Simulation summary

Within r2SCAN ΔSCF on r2SCAN+rVV10 geometries, an N atom (in C8H25N4Sn; bonded to 2 C and Sn; one of 2 alike) of reacted Sn(NMe2)4 (turned into C8H25N4Sn (with H from the slab, on Hf and O)) on hydroxylated monoclinic (-111) HfO2 with surface densities of 2.3 × 10¹⁴ cm⁻² terminal OH, 2.3 × 10¹⁴ cm⁻² bridging OH and 2.3 × 10¹⁴ cm⁻² H2O (surface concentration Γ = 0.76 nm⁻²) (remark: its lab check passed, but had no case like this; other products may be lower) is found to have a core-level N 1s binding energy (from the vacuum level of the adsorbate-free surface, calibrated to one measured line) of 402.50 eV.